Within PBEsol, S2 Se2 V5(001) surface (C2/m) (6.4 Å film) is found to have a surface energy σ of 0.88 J m⁻².

Within r²SCAN, Al6 Cu3 Ni1(11-20) surface (P3m1) (4.1 Å film) is found to have a surface energy σ of 1.34 J m⁻².

Bi1 Ca2 Cd1 Sb1(100) surface (Cmc21) (7.0 Å film) was studied in HISS (remark: doubtful: it includes the strain energy of another functional's geometry), where its surface energy σ equals 0.80 J m⁻².

Al2 O3(001) surface (P21/c) (10.1 Å film) was studied in LDA (remark: doubtful: it includes the strain energy of another functional's geometry), where its surface energy σ equals 1.69 J m⁻². Measurements on Al2 O3 (phase not stated) find a mean surface energy of 0.905 J/m² (face).

Within r2SCAN+SOC, Mo4 V1(0001) surface (R-3m) (4.5 Å film) (remark: doubtful: it includes the strain energy of another functional's geometry) is found to have a surface energy σ of 3.24 J m⁻².

Ca2 Ge1 S4(001) surface (Fddd) (11.3 Å film) was studied in TM (remark: doubtful: it includes the strain energy of another functional's geometry), where its surface energy σ equals 0.49 J m⁻².

Nb1 Rh8(001) surface (I4/mmm) (3.8 Å film) was studied in HSE12s (remark: doubtful: it includes the strain energy of another functional's geometry), where its surface energy σ equals 2.74 J m⁻².

scheelite-type CaMoO4(001) surface (I41/a) (8.5 Å film) was studied in PBEsol, where its surface energy σ equals 0.48 J m⁻².

Within HSE06, Bi3 O1 Se3(0001) surface (P63/m) (9.0 Å film) (remark: doubtful: it includes the strain energy of another functional's geometry) is found to have a surface energy σ of 0.16 J m⁻².

Sc2 Se1 Te1(11-20) surface (P63/mmc) (5.8 Å film) was studied in HSE06 (remark: doubtful: it includes the strain energy of another functional's geometry), where its surface energy σ equals 0.80 J m⁻².

Within HSE06, Ge2 Ni1 Y1(100) surface (Cmcm) (10.1 Å film) (remark: doubtful: it includes the strain energy of another functional's geometry) is found to have a surface energy σ of 1.37 J m⁻².

Within r2SCAN+rVV10, Ni1 Ti1(100) surface (Pnma) (10.2 Å film) is found to have a surface energy σ of 2.61 J m⁻².

Within SCAN+rVV10, Dy1 Na1 Se2(11-20) surface (R-3m) (4.1 Å film) (remark: doubtful: it includes the strain energy of another functional's geometry) is found to have a surface energy σ of 0.68 J m⁻².

Within WC, the (100) surface of GaAl2P2Sb (I-4m2) (10.0 Å film) (remark: doubtful: it includes the strain energy of another functional's geometry) is found to have a surface energy σ of 0.74 J m⁻².

The (100) surface of HfTaNb (I4mm) (6.7 Å film) was studied in r²SCAN, where its surface energy σ equals 2.26 J m⁻².

The (100) surface of NiAu2In (I4/mmm) (4.0 Å film) was studied in LDA (remark: doubtful: it includes the strain energy of another functional's geometry), where its surface energy σ equals 1.42 J m⁻².

Within PET-OMat-S (machine-learned potential), the (010) surface of Sc5S6 (C2/m) (10.9 Å film) is found to have a surface energy σ of 1.39 J m⁻².

Within r2SCAN+D4, Cu1 Fr1 O2(100) surface (Cmcm) (5.5 Å film) is found to have a surface energy σ of 0.21 J m⁻².

Within r²SCAN, tetragonal CsAuBr3 perovskite(100) surface (11.5 Å film) is found to have a surface energy σ of 0.14 J m⁻².

Gd1 Pt1 Si1(110) surface (I41md) (5.8 Å film) was studied in PBEsol, where its surface energy σ equals 1.45 J m⁻².

Within PET-OMat-S (machine-learned potential), the (11-20) surface of Ru3Ir (P-6m2) (4.0 Å film) is found to have a surface energy σ of 3.07 J m⁻².

Fe1 Pt1 Sc2(110) surface (P4/mmm) (9.0 Å film) was studied in r2SCAN+rVV10, where its surface energy σ equals 1.59 J m⁻².

Within r²SCAN, Pd1 Rh2(100) surface (I4/mmm) (8.1 Å film) is found to have a surface energy σ of 2.28 J m⁻².

Within HSE06, Cu1 Ir1 S2(100) surface (C2/m) (17.5 Å film) is found to have a surface energy σ of 0.81 J m⁻².

Within r²SCAN, Cu1 Pd4(110) surface (I4/mmm) (7.7 Å film) is found to have a surface energy σ of 1.75 J m⁻².

Within PBEsol, Ba5 Sr2(11-20) surface (R-3m) (3.4 Å film) is found to have a surface energy σ of 0.43 J m⁻².

Ba1 S3 Sn1(010) surface (Pnma) (7.9 Å film) was studied in PBEsol, where its surface energy σ equals 0.47 J m⁻².

Ag1 Cl6 Rb2 Rh1(10-10) surface (P-3m1) (12.0 Å film) was studied in HSE06, where its surface energy σ equals 0.09 J m⁻².

C2 Hf4 N3 Ti1(010) surface (Immm) (9.0 Å film) was studied in LDA (remark: doubtful: it includes the strain energy of another functional's geometry), where its surface energy σ equals 1.95 J m⁻².

Within r²SCAN, the (110) surface of TiV4Pt5 (P4/mmm) (5.7 Å film) is found to have a surface energy σ of 2.53 J m⁻².

Hg1 S3 Se2 Zn4(010) surface (Imm2) (7.9 Å film) was studied in HISS+SOC (remark: doubtful: it includes the strain energy of another functional's geometry), where its surface energy σ equals 0.40 J m⁻².

The (100) surface of Hf6FeNi (I4/mmm) (8.9 Å film) was studied in PBEsol, where its surface energy σ equals 1.83 J m⁻².